DFT results

Task: estimate the DFT (r2SCAN) result for the neutral point defect Asᵢ in Sb₂AsS₂ in #12 (30-site supercell, all Δμ = 0 relative to the elemental phases).
Answer: formation enthalpy 2.44 eV

Q: What does DFT (PBEsol) give for TiMo₂Co₂Si₃ in #63?
A: The calculated energy gap is 0.00 eV.